## trigonal PtS2(0001) on top of hexagonal MoTe2(0001)
r2SCAN+rVV10 with HSE06 band edges results
valence band discontinuity ΔE_v (positive if higher in PtS2): -0.451 eV
conduction band discontinuity ΔE_c (positive if higher in PtS2): -0.460 eV